Calculated properties

| Formula | Symmetry | System | Theory | Remark | Result |
|---|---|---|---|---|---|
| MgScIrPt | #99 | neutral Va_Ir, 32-atom supercell, elemental reference states | SCAN | doubtful: it includes the strain energy of another functional's geometry | ΔEf 1.85 eV |
| BeLa3LuS7 | #173 | P_S (site 1 of 3), site fraction 1/14 | DFT-PBEsol | doubtful | net μ_spin per cell 0.980 μ_B |
| Nb2Cr3Co | #166 | neutral Va_Nb, 24-atom supercell, elemental reference states | DFT-PBEsol | - | ΔEf 3.74 eV |
| W3Mo2S5Se5 | Cm | sheet, 1 layer | optB88-vdW | doubtful: it includes the strain energy of another functional's geometry | formation energy -0.71 eV per atom |
| beta-BiTaO4 | - | Mo_Bi (site 2 of 2), site fraction 1/4 | DFT-HSE06 | doubtful: differences from other cells or methods may come from unequal k-meshes, smearings or other settings | highest spin moment of any atom 1.895 μ_B |
| 2H-SnS2 | - | Ag_Sn, site fraction 1/9 | rVV10 | - | substitution energy E_sub 2.48 eV |
| Nb14WRh | Cmmm | neutral Nb vacancy (site 4 of 6), 32-atom cell, from the pure elements | r²SCAN+SOC | doubtful: it includes the strain energy of another functional's geometry | ΔEf 3.43 eV |
| SrCaTi2N4 | P4mm | S substituting for N (site 3 of 3), 1 in 16 | DFT-HSE06 | - | calculated width of the largest electronic gap close to EF 1.822 eV; calculated E_LUMO − E_HOMO 0.000 eV |